GdBi₁₇As₆Te₁₈ in P1 / r2SCAN+rVV10 / mass density: 7.63 g/cm³ / atomisation energy per atom: 2.85 eV/atom
Ba2Pd3Ag8Cd6 in R-3m / r²SCAN / mass density: 8.79 g/cm³ / E_compound − E_competing phases: 28 meV per atom / atomisation energy per atom: 2.67 eV/atom / Fermi-level density of states: 0.39 per eV per atom
NaAlO₂ (sodium aluminate) in Cm / r²SCAN / mass density: 2.77 g/cm³ / atomisation energy per atom: 5.36 eV/atom; vs experiment: NaAlO2 (β, Pna21): density = 2.74 g/cm³
Lu₈Zr₇N₆ in P-31m / r²SCAN / mass density: 9.15 g/cm³ / E_compound − E_competing phases: 59 meV per atom / atomisation energy per atom: 6.04 eV/atom / Fermi-level density of states: 0.37 per eV per atom
SrCu₄Al in Cmmm / r²SCAN / mass density: 6.22 g/cm³ / atomisation energy per atom: 3.63 eV/atom / Fermi-level density of states: 0.448 per eV per atom
ordered Ge₀.₁₂₅Si₀.₈₇₅O₂ in P3₁21 / r²SCAN / mass density: 2.86 g/cm³ / E_compound − E_competing phases: 13 meV per atom / atomisation energy per atom: 6.28 eV/atom
CsSiAsTe in C2/c / r²SCAN / mass density: 4.28 g/cm³ / atomisation energy per atom: 3.17 eV/atom
ordered Zr₀.₅Ti₀.₅O₂ in C2/c / r2SCAN+U / mass density: 5.28 g/cm³; vs experiment: Zr0.5Ti0.5O2 (orthorhombic, Pbcn): density = 5.06 g/cm³
Mg₄Hf₁₂N₁₆H in Cm, no spin / r²SCAN / mass density: 11.21 g/cm³ / atomisation energy per atom: 6.61 eV/atom / Fermi-level density of states: 0.166 per eV per atom
PtSi (platinum silicide) in I4/mcm / r²SCAN / mass density: 9.45 g/cm³ / E_compound − E_competing phases: 88 meV per atom / atomisation energy per atom: 5.78 eV/atom / Fermi-level density of states: 0.15 per eV per atom; vs experiment: PtSi (MnP type, Pnma): density = 12.394 g/cm³ (X-ray density)
Tl₇MoP₈O₁₆F₁₆ in C2/m / r2SCAN+rVV10 / mass density: 4.99 g/cm³ / E_compound − E_competing phases: 123 meV per atom / atomisation energy per atom: 4.52 eV/atom / Fermi-level density of states: 0.00 per eV per atom
TaPtAl in P6₃/mmc / r²SCAN / mass density: 14.15 g/cm³ / E_compound − E_competing phases: 110 meV per atom / atomisation energy per atom: 6.44 eV/atom / Fermi-level density of states: 0.60 per eV per atom
GdGa₁₅As₁₆ in I-43m / r²SCAN / mass density: 5.31 g/cm³ / E_compound − E_competing phases: 73 meV per atom / atomisation energy per atom: 3.35 eV/atom
MgZrO₃ (magnesium zirconate) in R-3 / r²SCAN / mass density: 4.68 g/cm³ / E_compound − E_competing phases: 70 meV per atom / atomisation energy per atom: 6.55 eV/atom
Ba6Cd2As2S5 in R-3m / r²SCAN / mass density: 4.80 g/cm³ / E_compound − E_competing phases: 1 meV per atom / atomisation energy per atom: 4.21 eV/atom
NaCaO(OH) in P2₁ / r2SCAN+rVV10 / mass density: 2.87 g/cm³ / atomisation energy per atom: 4.45 eV/atom
CsGdIn7Ga3Te12 in I222 / r2SCAN+rVV10 / mass density: 6.01 g/cm³ / E_compound − E_competing phases: 105 meV per atom / atomisation energy per atom: 3.12 eV/atom
Sc₆WC₆ in R-3 / r²SCAN / mass density: 5.06 g/cm³ / E_compound − E_competing phases: 49 meV per atom / atomisation energy per atom: 6.55 eV/atom / Fermi-level density of states: 0.23 per eV per atom
Co₂Pd₂Pt in P4/mmm / r²SCAN / mass density: 12.85 g/cm³ / E_compound − E_competing phases: 15 meV per atom / atomisation energy per atom: 4.73 eV/atom / Fermi-level density of states: 0.70 per eV per atom
Mn2Ga2Se5 in P-3m1 / r2SCAN+rVV10 / mass density: 5.20 g/cm³ / E_compound − E_competing phases: 20 meV per atom / atomisation energy per atom: 3.73 eV/atom
SrMoO₃ (strontium molybdate(IV)) in C2/m / r2SCAN+U / mass density: 5.99 g/cm³ / E_compound − E_competing phases: 9 meV per atom; vs experiment: SrMoO3 (cubic perovskite, Pm-3m): density = 6.127 g/cm³ (theoretical density)
KPd2 in P63/mmc / r²SCAN / mass density: 6.91 g/cm³ / E_compound − E_competing phases: 38 meV per atom / atomisation energy per atom: 3.03 eV/atom / Fermi-level density of states: 0.82 per eV per atom
MgTi₄C₃N₂ in C2/m / r²SCAN / mass density: 4.65 g/cm³ / E_compound − E_competing phases: 64 meV per atom / atomisation energy per atom: 6.45 eV/atom / Fermi-level density of states: 0.09 per eV per atom
Mg7Be16N15 in C2/m / r²SCAN / mass density: 3.02 g/cm³ / E_compound − E_competing phases: 56 meV per atom / atomisation energy per atom: 4.95 eV/atom